First-principles data

When a 5-atom Ir cluster on bare WC(0001), ending in W (lowest flat-lying form) is calculated with r2SCAN+rVV10, the d_min(Ir-Ir) in the cluster is 2.82 angstrom, the minimum distance to surface W atoms is 2.43 angstrom, the sum of the Bader charges of the cluster atoms is -3.87 e, the cluster-projected net spin moment, Hirshfeld scheme is 0.0 μB and the adhesion energy from a single-point free-cluster reference at the supported geometry (positive if bound) is 29.42 eV. We ran scalar-relativistic r2SCAN on a free pair of neutral chlorine and rhodium atoms (lowest electronic state found, the interaction energy over the bare nuclei's repulsion) (remark: not checked against measurements) and found that its screening function of the repulsive pair potential at 2 Å is -0.000578. We ran r2SCAN on WSi2 (I4/mmm) (C11b structure, in compression along [110], other stresses relaxed) (remark: past the first instability in r2SCAN) and found that its stiffness of the softest long-wavelength acoustic mode at 16% compressive strain is 56.1 GPa. We ran ωB97M-V//ωB97X-D3(BJ) on gaseous MoCp(NH2) (name: amido(cyclopentadienyl)molybdenum) (remark: the singlet is spin-contaminated, so the true gap is probably about twice this) and found that its singlet–triplet splitting ΔEST (singlet minus triplet, no ZPE) is 0.23 eV. We ran optB88-vdW//rev-vdW-DF2 on SiCl2I2* on Si-terminated IrSi(011) (setting with b < a < c) (remark: the same calculation in rev-vdW-DF2 missed its lab check) and found that its binding energy to the surface (negative if bound) is -0.88 eV and its ΔE_form (ref. HCl(g), SiH4(g), HI(g), H2(g)) is -3.83 eV. When gaseous GeH2(C2H4)⁺ (doublet, cation of: (ethylene)dihydridogermanium) is calculated with ωB97X-D3(BJ), the Hirshfeld charge of the germanium atom is 0.57 e, the Hirshfeld charge on each terminal H atom bonded to the central Ge is 0.03 e, the Hirshfeld group charge of the ethene (C2H4) moiety is 0.37 e, the integrated spin density on the Ge atom (Hirshfeld partitioning) is 0.49, the Hirshfeld atomic spin population of each lone hydrogen atom on the central germanium is 0.01 and the Hirshfeld spin population on the ethylene ligand is 0.49. We ran PBE0-D3(BJ)//ωB97X-D3(BJ) on CCl2I⁺ formation from gas-phase CFCl2I (e⁻ + CFCl2I → CCl2I⁺ + F + 2e⁻) and found that its thermochemical onset at 0 K is 12.08 eV. When the gas-phase DEA channel (MgF2)2 + e⁻ → MgF2⁻ + MgF2 is calculated with ωB97M-V//ωB97X-D3(BJ) (remark: not checked against measurements), the thermochemical onset at 0 K is 1.92 eV. We ran ωB97M-V//ωB97X-D3(BJ) on the gas-phase insertion ZrF4 + SiCl2 → Zr(SiCl2F)F3 (remark: this method missed its lab check on transition metals' reaction enthalpies) and found that its ΔH of reaction at 298 K is -50.5 kJ mol⁻¹, its ΔrG(100 °C, 1 bar) is 5.0 kJ mol⁻¹, its ΔrG(200 °C, 1 bar) is 20.8 kJ mol⁻¹, its ΔrG(300 °C, 1 bar) is 36.6 kJ mol⁻¹ and its ΔrG(400 °C, 1 bar) is 52.3 kJ mol⁻¹. When the reaction N-H* + Hf(MeCp)2Me2 → N-Hf(MeCp)2Me* + CH4 (Hf(MeCp)2Me2 = dimethylbis(methylcyclopentadienyl)hafnium) at a full inhibitor layer of acetylacetone (enol) (bound by Hacac + NH2* → C5H7O2* + NH3; 3.4 per nm²), less one molecule per cell, on amorphous Si3N4 with 4.3 NH2 and 4.3 NH per nm² (1.16 nm² cell, gas at 10 Pa) is calculated with transition-state theory on optB88-vdW//r2SCAN+rVV10 (remark: not checked against measurements; a spectator ligand has slipped on or left its metal; its edge-sharing tetrahedra may be unusually reactive; one patch of a glass that a learned potential made; the slab has a lower form; with estimated vibrations), the log10 of the back-reaction rate constant in s⁻¹ at 250 °C is 5.3. When tricarbonyl(cycloheptatriene)molybdenum adsorbed on a full inhibitor layer of bis(dimethylamino)dimethylsilane (bound by SiMe2(NMe2)2 + H* → SiC4H12N* + C2H7N; 2.1 per nm²), less one molecule per cell, on amorphous SiO2 with 4.1 OH per nm² (1.45 nm² cell) is calculated with transition-state theory on optB88-vdW//r2SCAN+rVV10 (remark: not checked against measurements; one patch of a glass that a learned potential made; the reference layer relaxed to a lower form; the slab has a lower form; with estimated vibrations), the Arrhenius desorption activation energy of the intact molecule at 250 °C is 0.92 eV, the 150 °C rate constant for desorption as the intact molecule, as log10(k/s⁻¹) is 6.9, the 250 °C rate constant for desorption as the intact molecule, as log10(k/s⁻¹) is 9.0 and the 350 °C rate constant for desorption as the intact molecule, as log10(k/s⁻¹) is 10.4. When the reaction Hf-O + H2O → Hf-OH + H-O of one molecule with one Hf-O bond in glassy Hf2Si2O5N2 (at one 2.21 Å bond picked for a low transition state, with the attacked Hf bonded to 6 O, and the leaving O to 3 Hf at angles of 99° and 137° to the bond, at the transition state) is calculated with r2SCAN+rVV10 (remark: a learned potential made the glass; other bonds change too; the attacked bond doesn't fully break), the QTAIM charge of the attacked Hf center is 2.63 e, the Bader charge on the leaving O atom is -1.32 e, the Bader effective charge of the O atom originating from the molecule is -1.32 e and the partial charge (Bader) on the transferred H is 0.62 e.